Computed values

reaction Ti(N(CH3)2)2Cl2* + H* → Ti(N(CH3)2)2Cl* + HCl* on Al-terminated γ-TiAl(110) | RPBE//rev-vdW-DF2 (remark: this method puts whole depositions too far uphill) | ΔE_rxn (species adsorbed separately) 1.41 eV
gas-phase reaction Hf(NMe2)3(OMe) → HfH(NMe2)3 + HCHO | transition-state theory on ωB97M(2)//PBE0-D3(BJ) (remark: not checked against measurements; the saddle lies below the separated products) | decadic logarithm of k∞ in s⁻¹ at a temperature of 200 °C -13.5 | decadic logarithm of k∞ in s⁻¹ at a temperature of 300 °C -8.8 | decadic logarithm of k∞ in s⁻¹ at a temperature of 400 °C -5.5
hydroxylated ZrO2(-111) in the monoclinic phase, with 4.5 bridging OH/nm², reaction O-H* + MoO2Cl2 → O-MoO2Cl* + HCl at a full inhibitor layer of trimethoxy(propyl)silane (bound by Si(nPr)(OMe)3 + H* → SiC5H13O2* + CH4O; 2.3 per nm²), less one molecule per cell,, lateral cell area: 1.33 nm² | ωB97M-V//r2SCAN+rVV10 (remark: not checked against measurements) | ΔE, separated reactants → adsorbed products -2.36 eV | reaction energy from the separated reactants to the separated products -1.95 eV
amorphous InGaZnO4 with a low mass density of 4.75 g cm⁻³, Zn atom (bonded to 4 O at 1.94 to 2.03 Å), defect-free quenched configuration #4 | r2SCAN meta-GGA (remark: such values missed their lab check; a learned potential made the glass) | zinc-67 quadrupolar coupling C_Q 43.0 MHz | quadrupolar asymmetry parameter ηQ 0.11
OH(ads) → H(ads) + O(ads) on Ru(0001) with 11.8 O atoms per nm² preadsorbed, simulation cell of 1.02 nm² in the surface plane | optB88-vdW//rev-vdW-DF2 (remark: not checked against measurements) | ΔE_rxn (species adsorbed separately) 0.49 eV
interstitial H near the interface of Si3N4 on the polar faces of Al0.25Ga0.75N, 5.0 Å into the amorphous Si3N4 from interface 1, the metal face, (0001), of Al0.25Ga0.75N against Si3N4, bonded to 1 N at charge +1, bonded to 1 Si at charge -1 | HSE06 hybrid DFT (remark: one site in one model; its depth differs with its charge; this method missed its lab check; includes rebonding) | mass-weighted displacement ΔQ between charge states +1 and -1 5.4 amu^½ Å
bare molybdenum(110), reaction Ru(EtCp)2 → Ru(EtCp)* + EtCp* (Ru(EtCp)2 = bis(ethylcyclopentadienyl)ruthenium) at a full inhibitor layer of bis(dimethylamino)dimethylsilane (bound by SiMe2(NMe2)2 → SiC6H17N2* + ½ H2; 2.0 per nm²), lateral cell area: 1.54 nm² | r2SCAN+rVV10 (remark: not checked against measurements; the inhibitors move aside, over an unknown barrier) | ΔE, separated reactants → adsorbed products -0.30 eV
4H-SiC, C vacancy paired with substitutional F on the C site, 4H polytype, charge 0, spin 1/2, on the quasi-cubic site of C and the quasi-cubic site of C, about C1 symmetry, nucleus: F with 2 Si at 1.80 to 1.86 Å, part of the defect, 2.57 Å from the atom with the most spin | r2SCAN on HSE06 geometries (remark: in a test radical the isotropic part was over 25% off the all-electron value) | a_iso(¹⁹F) 1228 MHz | ¹⁹F dipolar hyperfine coupling T (A∥ = A_iso + 2T) 50.9 MHz
SnS-type SnSe monolayer, at +4% strain along the zigzag axis with the other axis held, in a form with no polar shift, on the polar form's lattice | DFT (PBEsol) (remark: not checked against measurements; the polar form is unstable) | energy referenced to the polar state 1.32 meV per 4-atom cell
CH2NH2 adsorbed on the NiSi (010) facet terminated by nickel and silicon (b axis shortest, c axis longest) | rev-vdW-DF2 (remark: this method missed its lab check) | formation energy E_f with respect to gaseous CH4, NH3 and H2 -0.34 eV
complex formation step NH3 + [Ga(H2O)6]³⁺ ⇌ [Ga(NH3)(H2O)5]³⁺ + H2O in aqueous medium | ωB97M-V/SMD//B3LYP-D4 with 12 explicit outer waters plus a DLPNO-CCSD(T) correction found without them (remark: the same calculation in ωB97M-V/SMD missed its lab check; the method's mean absolute error on like measurements is 2.3 log units) | log10 of the stability constant at 25 °C 5.0
the reaction hfac* + H2O* → Hhfac* + OH* on Rh(211), Hhfac: hexafluoroacetylacetone (enol), hfac: hexafluoroacetylacetonate | optB88-vdW//rev-vdW-DF2 (remark: the same calculation in rev-vdW-DF2 missed its lab check) | barrier height from the separately adsorbed reactants 0.39 eV
gaseous Os2(C5HF6N2)2(CO)6 in the saturated vapor over solid Os2(C5HF6N2)2(CO)6 (C5HF6N2 has SMILES FC(F)(F)c1cc(C(F)(F)F)[n-]n1), P-421m molecular crystal with 2 formula units in the primitive unit cell | PBE0-D4//rev-vdW-DF2 (remark: the same calculation in rev-vdW-DF2 missed its lab check on differences between like compounds; melting and decomposition are ignored; this method overstates metal-organics' vapor pressures, on average over tenfold) | vapor mole fraction yi at P_sat = 1 Torr 1
gaseous MoO2H, name: hydridodioxomolybdenum | binary-encounter-Bethe (BEB) theory on Hartree-Fock orbitals with an ωB97M-V threshold (remark: not checked against measurements; Hartree-Fock's electronic state may differ from DFT's) | electron-impact total ionization cross section (TICS) at 70 eV 6.99 Å² | electron-impact total ionization cross section (TICS) at 100 eV 7.11 Å² | electron-impact total ionization cross section (TICS) at 200 eV 6.05 Å² | electron-impact total ionization cross section (TICS) at 500 eV 3.77 Å² | electron-impact total ionization cross section (TICS) at 1000 eV 2.34 Å²
the gas-phase dissociative electron attachment e⁻ + InEt2 → InEt⁻ + C2H5 | B2GP-PLYP-D3(BJ)//ωB97X-D3(BJ) (remark: not checked against measurements) | Eth (thermochemical, 0 K) 0.67 eV
bare tungsten(110), reaction HfCp(NMe2)3 → C11H22HfN3* + H* (by C-H scission; HfCp(NMe2)3 = (cyclopentadienyl)tris(dimethylamido)hafnium) at a full inhibitor layer of CF3COOH (bound by CF3COOH → C2OF3* + O* + ½ H2; 3.4 per nm²), in-plane cell area 1.48 nm², pressure of the gas 10 Pa | transition-state theory on optB88-vdW//r2SCAN+rVV10 (remark: not checked against measurements; a product has no bond to the surface, and might desorb; assumes that the H is carried off; the adsorbed precursor is ionized, so this holds only at about one per cell; with estimated vibrations) | log10 of the net rate per site in s⁻¹ at 150 °C, ignoring competing reactions 4.1 | log10 of the net rate per site in s⁻¹ at 250 °C, ignoring competing reactions 4.1 | log10 of the net rate per site in s⁻¹ at 350 °C, ignoring competing reactions 4.0
clean p(2×2)-reconstructed Ge(100) surface with asymmetric (buckled) dimers after uptake of 4.7 HCl/nm², lateral cell area of 1.28 nm² | r2SCAN+rVV10 (remark: a rebuilt layer, which a real surface needn't reach; from a provisional projection) | avg. ICOHP (Ge–Ge back bonds, intact), before modification, surface Ge binding 1 added Cl -4.77 eV | ICOHP_avg,after of retained Ge–Ge back bonds for surface Ge coordinated by 1 added Cl -5.03 eV
5-layer stack of BN in Ab Bc Ca Ac Ba stacking, stacking listed bottom to top, anions in uppercase | optB86b-vdW (remark: not checked against measurements) | perpendicular separation of neighbouring atomic planes across the gap between layers 1 and 2 from the bottom 3.259 Å | perpendicular separation of neighbouring atomic planes across the gap between layers 2 and 3 from the bottom 3.251 Å | perpendicular separation of neighbouring atomic planes across the gap between layers 3 and 4 from the bottom 3.268 Å | perpendicular separation of neighbouring atomic planes across the gap between layers 4 and 5 from the bottom 3.260 Å
a rearranged form of bare β-Ga2O3(010), after adsorbing 7.3 HBr per nm², 1.37 nm² cell | HSE06//r2SCAN+rVV10 (remark: a rebuilt layer, which a real surface needn't reach) | highest occupied energy level in the top half of the slab with respect to vacuum -7.99 eV | E_LUMO − E_vac for the upper half of the slab -4.16 eV
amorphous Ga-Zn mixed oxide with a molar Ga-to-Zn ratio of 1:5, O vacancy (charge +1; the missing O was bonded to 1 Ga and 3 Zn; nearest metals Zn at 1.4 Å, Zn at 2.1 Å, Zn at 2.2 Å, Ga at 2.3 Å and Zn at 3.4 Å) | HSE06 hybrid DFT (remark: not checked against measurements; a learned potential made the glass) | energy with respect to the mean of the two adjacent charge states (positive means this state is never stable) 0.52 eV
unsupported 8-cation-layer (101) slab cleaved from ferroelectric o-HfO2 (Pca21), polar axis along c, under +3% biaxial strain, 1 OH⁻ adsorbed on the positive surface and 1 H⁺ on the negative surface per 39 Å² cell | r2SCAN+rVV10 (remark: not checked against measurements) | surface energy γ (mean of both faces, relative to the equally strained crystal and free H2O at 0 K) 1.53 J m⁻² | energy relative to the bulk monoclinic (P21/c) phase without strain and free H2O at 0 K 576.2 meV per cation | total energy of the uncleaved crystal at matching strain relative to that of undeformed monoclinic bulk (space group P21/c) 114.6 meV per cation | reaction energy relative to the bare film per pair of charges added to the surfaces, with uptake of H2O (negative if favorable) -2.904 eV
a-Si3N4 surface bearing 4.3 NH2 groups and 4.3 NH groups per nm², reaction N-H* + Si(nBu)(OH)3 → N-Si(nBu)(OH)2* + H2O (Si(nBu)(OH)3 = butyltrihydroxysilane), in-plane cell area 1.16 nm², pressure of the gas 10 Pa | transition-state theory on ωB97M-V//r2SCAN+rVV10 (remark: r2SCAN+rVV10 missed its lab check on sticking probabilities; its edge-sharing tetrahedra may be unusually reactive; one patch of a glass that a learned potential made; the slab has a lower form; with estimated vibrations) | log10 of the net rate per site in s⁻¹ at 150 °C, ignoring competing reactions -7.3 | log10 of the net rate per site in s⁻¹ at 250 °C, ignoring competing reactions -6.4 | log10 of the net rate per site in s⁻¹ at 350 °C, ignoring competing reactions -6.0 | log10 of the net rate per site in s⁻¹ at 450 °C, ignoring competing reactions -5.7
bixbyite In2O3 in Ia-3, no. 206, interstitial Ni, chemical potentials referenced to the elemental phases | rev-vdW-DF2 with HSE06 band edges (remark: a lower state may be missing; not checked against measurements) | formation energy ΔEf with the Fermi level at the center of the bandgap 0.52 eV | thermodynamically stable charge state at EF = E_VBM + Eg/2 2 e
non-crystalline In–Ga–Zn oxide with [In]:[Ga]:[Zn] = 5:1:3, Ga atom (neighbours O at 1.82, 1.83 and 1.86 Å; nearest metal Zn at 2.84 Å; 1.65 Å from the defect) with the most spin in its sphere at an O vacancy (charge +1; the missing O was bonded to 1 In, 1 Ga and 1 Zn; nearest metals Ga at 1.6 Å, Zn at 1.7 Å, In at 2.3 Å, Zn at 3.4 Å and In at 3.5 Å) | r2SCAN meta-GGA (remark: not checked against measurements; a learned potential made the glass; it may ionize in a larger cell; this method's Ga and In couplings were 30 to 70% too small in two measured radicals; the isotropic part lacks core polarization; this form is never the stable one in HSE06) | A_iso(⁶⁹Ga) 1157 MHz | principal value of A(⁶⁹Ga) with the smallest magnitude 1095 MHz | ⁶⁹Ga hyperfine principal value (intermediate in magnitude) 1097 MHz | principal ⁶⁹Ga HFCC (largest in magnitude) 1278 MHz